S9 Sb2 Si3 (P6_3/m)
functional: PBEsol
volume: 25.3 Å³/atom

O8 Se3 Te1 (C2)
functional: PBEsol
volume: 14.0 Å³/atom